Calculated properties

Task: estimate the DFT-r2SCAN result for GdZrO4 (No. 55).
Answer: ρ_calc 7.35 g/cm³, decomposition energy ΔEd (compound minus competing phases) 17 meV per atom and cohesive energy (E_coh) 6.95 eV/atom

Task: estimate the r2SCAN+U+rVV10 result for YFeAsO6 (No. 14).
Answer: theoretical minimum direct band gap 0.51 eV